tetragonal Sc₃MnRh₄ (P4/mmm, no. 123); r2SCAN; energy of formation -0.92 eV/atom
orthorhombic Sn₂Se₂S (Immm, no. 71); r²SCAN+rVV10; states at Fermi level with spin-orbit coupling 0.34 per eV per atom